Calculated properties

fcc Al Σ19(331)[1-10] STGB containing a solute Mg atom, areal solute density 1/0.87 nm⁻²
functional: PBEsol
remark: the same calculation in r2SCAN missed its lab check
E_seg,min (from a bulk Al substitutional site, negative if bound): -0.22 eV